| crystal | space group | case | theory | band gap of the bands used, in HSE06 with spin-orbit coupling [eV] |
|---|---|---|---|---|
| Pb3SnTe4 | R-3m | temperature: 600, bands: hse06, carriers: holes, doping: 19 | r2SCAN's bands fitted to HSE06's (with spin-orbit coupling) | 0.14 |
| GeMg2P4Pb | #82 | - | r2SCAN's bands fitted to HSE06's (with spin-orbit coupling) | 1.58 |
| orthorhombic MgSiN2 | Pna21 | - | r2SCAN's bands fitted to HSE06's (with spin-orbit coupling) | 5.57 |
| Cd3STe2 | #156 | - | r2SCAN's bands fitted to HSE06's (with spin-orbit coupling) | 0.70 |
| Cl2I2Nb | #71 | - | r2SCAN's bands fitted to HSE06's (with spin-orbit coupling) | 1.77 |
| ordered InSe0.75S0.25 | #186 | - | r2SCAN's bands fitted to HSE06's (with spin-orbit coupling) | 1.33 |
| Bi6Ca5Cl12O8 | #71 | - | r2SCAN's bands fitted to HSE06's (with spin-orbit coupling) | 3.80 |
| ordered MgSe0.5S0.5 | #115 | - | r2SCAN's bands fitted to HSE06's (with spin-orbit coupling) | 3.75 |
| ScInSe3 | Cmc21 | - | r2SCAN's bands fitted to HSE06's (with spin-orbit coupling) | 1.85 |
| Sn2P2Se6 | Pc | - | r2SCAN's bands fitted to HSE06's (with spin-orbit coupling) | 1.94 |
| chalcopyrite MgSnAs2 | I-42d | - | r2SCAN's bands fitted to HSE06's (with spin-orbit coupling) | 1.25 |
| Ba4Bi2O | #107 | - | r2SCAN's bands fitted to HSE06's (with spin-orbit coupling) | 0.53 |
| HgMgSSe | #156 | temperature: 900, bands: hse06, carriers: electrons, doping: 19 | r2SCAN's bands fitted to HSE06's (with spin-orbit coupling) | 1.48 |
| Tl3TaSe4 (thallium tantalum selenide) | #217 | - | r2SCAN's bands fitted to HSE06's (with spin-orbit coupling) | 2.35 |
| ordered CdTe0.2S0.8 | #82 | temperature: 600, bands: hse06, carriers: electrons, doping: 19 | r2SCAN's bands fitted to HSE06's (with spin-orbit coupling) | 1.79 |
| CdGeIn2N4 | #121 | - | r2SCAN's bands fitted to HSE06's (with spin-orbit coupling) | 1.15 |
| pyrite-type CdS2 | - | temperature: 900, bands: hse06, carriers: electrons, doping: 19 | r2SCAN's bands fitted to HSE06's (with spin-orbit coupling) | 2.19 |
| BiGa2S4 | #126 | - | r2SCAN's bands fitted to HSE06's (with spin-orbit coupling) | 2.46 |
| wurtz-stannite Ag2CdS4Si | - | - | r2SCAN's bands fitted to HSE06's (with spin-orbit coupling) | 2.20 |
| As2Ca4S | #122 | - | r2SCAN's bands fitted to HSE06's (with spin-orbit coupling) | 2.30 |
| LaInO3 (lanthanum indate) | #185 | - | r2SCAN's bands fitted to HSE06's (with spin-orbit coupling) | 3.62 |
| AgInMg2Se4 | #31 | temperature: 600, bands: hse06, carriers: electrons, doping: 19 | r2SCAN's bands fitted to HSE06's (with spin-orbit coupling) | 2.18 |
| InLi5S4 | #59 | - | r2SCAN's bands fitted to HSE06's (with spin-orbit coupling) | 4.00 |
| ordered CdSe0.2S0.8 | #82 | temperature: 600, bands: hse06, carriers: holes, doping: 19 | r2SCAN's bands fitted to HSE06's (with spin-orbit coupling) | 1.95 |